Q: What does DFT-r2SCAN give for Ti4Ga5Al in P4/m?
A: The C<sub>16</sub> is 0.2 GPa.

Q: What does r2SCAN+rVV10 give for tetragonal FrKPo<sub>4</sub> in P4/mmm?
A: The 400–700 nm absorption cross section per volume of a sphere in water in the small-particle limit is 57 μm²/μm³ and the 700–1350 nm absorption cross section per volume of a sphere in water in the small-particle limit is 0.39 μm²/μm³.

Q: What does DFT-r2SCAN give for monoclinic Sc<sub>2</sub>Ta<sub>4</sub>Zn<sub>3</sub>C<sub>3</sub> in C2/c?
A: The plasma energy is 2.42 eV, the v<sub>F</sub>,rms is 2.88 ×10⁵ m/s, the product of resistivity and mean free path is 26.5 ×10⁻¹⁶ Ω m², the minimum unscreened plasma frequency is 2.13 eV, the plasma frequency along the direction where it is highest is 2.84 eV and the electrical resistivity times electron mean free path (ρ·λ) for transport along the best axis is 20.4 ×10⁻¹⁶ Ω m².

Q: What does r2SCAN+U+rVV10 give for MgMn5Cl12 in C2/m?
A: The electron effective mass along the b axis is 1.2 m₀ and the effective electron mass in the a direction is 1.2 m₀.

Task: estimate the DFT-HSE06 result for monoclinic CrNi<sub>3</sub>P<sub>4</sub> in Pm.
Answer: computed energy gap 0.0 eV

Task: estimate the DFT-r2SCAN result for tetragonal Ca<sub>3</sub>YIn<sub>12</sub> in P4/mmm.
Answer: density of states at the Fermi energy 0.41 per eV per atom

Q: What does DFT-r2SCAN give for rhombohedral RbPaAs<sub>2</sub>O<sub>6</sub> in R-3?
A: The n-type DOS effective mass is 45 m₀, the conduction-band effective DOS at room temperature is 7.7e+21 per cm³, the energy of the next conduction band above the lowest one is 0.32 eV, the hole eff. mass is 3.1 m₀, the valence-band density-of-states effective mass is 9.2 m₀ and the valence band effective density of states N<sub>v</sub> at room temperature is 7e+20 per cm³.

Q: What does DFT-r2SCAN give for natrochalcite NaCu<sub>2</sub>H<sub>3</sub>S<sub>2</sub>O<sub>10</sub>?
A: The distance between the nearest hydrogen and oxygen atoms is 0.99 angstrom, the distance between the nearest sulfur and oxygen atoms is 1.45 angstrom, the distance between the nearest copper and oxygen atoms is 1.95 angstrom and the distance between the nearest sodium and oxygen atoms is 2.58 angstrom.

Task: estimate the DFT-r2SCAN result for tetragonal YSc<sub>3</sub>Mg<sub>12</sub> in P4/mmm.
Answer: average QTAIM charge of Y 0.96 e, average QTAIM charge of Sc 0.88 e and average QTAIM charge of Mg -0.30 e

Q: What does r2SCAN+U give for triclinic LiCo(PO<sub>4</sub>)F in P-1?
A: The largest on-site spin moment (sphere-integrated) is 3.07 μB.

Q: What does DFT-r2SCAN give for tetragonal MnIr<sub>5</sub>Zn<sub>2</sub>B<sub>2</sub> in P4/mbm?
A: The magnitude of the Mn spin magnetic moment with spin-orbit coupling is 3.38 μB.

Task: estimate the DFT-r2SCAN result for tetragonal TiTaSi<sub>2</sub>P<sub>2</sub> in P4mm.
Answer: electronic density of states N(E<sub>F</sub>) with SO coupling 0.25 per eV per atom and cohesive energy per atom with spin-orbit coupling (SOC) 5.40 eV per atom

Q: What does DFT-HSE06 give for cubic Fr<sub>2</sub>NaScI<sub>6</sub> in Fm-3m?
A: The computed energy gap is 3.4 eV.

Task: estimate the DFT-HSE06 result for orthorhombic TlUSbO<sub>6</sub> in Imma.
Answer: computed energy gap 3.3 eV

Task: estimate the DFT-r2SCAN result for tetragonal Ca<sub>3</sub>ScSn<sub>12</sub> in P4/mmm.
Answer: density of states at the Fermi energy 0.32 per eV per atom

Task: estimate the DFT-r2SCAN result for tetragonal BaPd<sub>2</sub>InSn in P4/nmm.
Answer: density of states at the Fermi energy 0.44 per eV per atom

Task: estimate the DFT-r2SCAN result for cubic TaMo<sub>2</sub>Cr in F-43m.
Answer: ΔE<sub>f</sub> 0.0 eV per atom

Q: What does r2SCAN+rVV10 give for AgBiP2S6 in P-1?
A: The conduction-band effective mass at 17° from [11−1] is 0.33 m₀, the conduction-band effective mass at 12° from [111] is 0.44 m₀ and the conduction-band effective mass at 18° from [1−10] is 0.64 m₀.

Q: What does r2SCAN+U give for Rb3Ag2UCl9 in No. 12?
A: The n-type DOS effective mass is 4.4 m₀, the conduction-band effective DOS at room temperature is 2.3e+20 per cm³, the energy separation to the next conduction band of the same spin is 0.06 eV, the absolute energy difference between the majority- and minority-spin conduction band edges is 1.01 eV, the hole eff. mass is 1.8 m₀ and the valence-band density-of-states effective mass is 1.6 m₀.

Task: estimate the DFT-r2SCAN result for orthorhombic NbRuPd<sub>2</sub> in Pmma.
Answer: principal EFG component V<sub>zz</sub> at the Nb site -2.47 ×10²¹ V/m², EFG asymmetry (Nb) 0.91, magnitude of C<sub>Q</sub>(Nb) 19.1 MHz, maximum niobium nuclear quadrupole resonance (NQR) frequency 2.96 MHz, principal EFG component V<sub>zz</sub> at the Ru site -4.78 ×10²¹ V/m² and EFG asymmetry (Ru) 0.61

Q: What does r2SCAN+rVV10 give for triclinic RbKSiOSeS in P-1?
A: The magnitude of C<sub>Q</sub>(K) is 2.41 MHz, the maximum potassium nuclear quadrupole resonance (NQR) frequency is 1.34 MHz, the principal EFG component V<sub>zz</sub> at the Si site is 3.45 ×10²¹ V/m², the EFG asymmetry (Si) is 0.37, the principal EFG component V<sub>zz</sub> at the O site is 6.46 ×10²¹ V/m² and the EFG asymmetry (O) is 0.80.

Task: estimate the r2SCAN+rVV10 result for trigonal PbSmInBr<sub>6</sub> in P-31c.
Answer: in-plane electron effective mass m*<sub>ab</sub> 2.5 m₀ and m<sub>e</sub>*[001] 1.4 m₀

Task: estimate the DFT-r2SCAN result for Nb in Fd-3m.
Answer: ΔE<sub>f</sub> 0.2 eV per atom

Task: estimate the DFT-r2SCAN result for tetragonal VPdCu in P4/nmm.
Answer: mass per unit volume 9.20 g/cc